Simulation summary

ligand redistribution SiF4(g) + AlI3(g) → SiF3I(g) + AlFI2(g) | PBE0-D3(BJ)//ωB97X-D3(BJ) (remark: not checked against measurements; the saddle lies below the separated products) | enthalpic barrier at 298 K from infinitely separated reactants along the singlet reaction path: 38.4 kJ/mol
the gas-phase oxidative addition CoH(PF3)3 + NH3 → CoH2(NH2)(PF3)3 | PW6B95-D3(BJ)//ωB97X-D3(BJ) (remark: the same calculation in ωB97M-V missed its lab check on activation energies; a lower saddle may exist) | activation enthalpy at 298 K (from separated reactants, quintet path): 317.7 kJ/mol
the gas-phase oxidative addition Ru(CH2CHCH2)2 + CH3CH2I → Ru(CH2CHCH2)2(C2H5)I | PBE0-D3(BJ)//ωB97X-D3(BJ) (remark: the same calculation in ωB97M-V missed its lab check on activation energies; part of the path wasn't followed, so the barrier may be higher; backside and radical paths weren't searched) | enthalpic barrier at 298 K from infinitely separated reactants along the singlet reaction path: -48.7 kJ/mol
gas-phase reaction between IrH(PF3)4 and CH3 yielding Ir(PF3)4 and CH4 by abstraction | PW6B95-D3(BJ)//ωB97X-D3(BJ) (remark: the same calculation in ωB97M-V missed its lab check on activation energies; strong spin-orbit coupling is left out) | enthalpy barrier at 298 K with respect to the free reactants on the doublet potential energy surface: -6.4 kJ/mol
the gas-phase abstraction W(CH3)6 + OH → W(CH2)(CH3)5 + H2O | ωB97M-V//ωB97X-D3(BJ) (remark: this method missed its lab check on activation energies) | enthalpy barrier at 298 K with respect to the free reactants on the doublet potential energy surface: -8.6 kJ/mol
bimolecular gas-phase abstraction step Br + Ga(CH3)3 → Ga(CH2)(CH3)2 + HBr | r2SCAN-D4//ωB97X-D3(BJ) (remark: the same calculation in ωB97M-V missed its lab check on activation energies; the saddle lies below the separated products) | enthalpy barrier at 298 K with respect to the free reactants on the doublet potential energy surface: 14.0 kJ/mol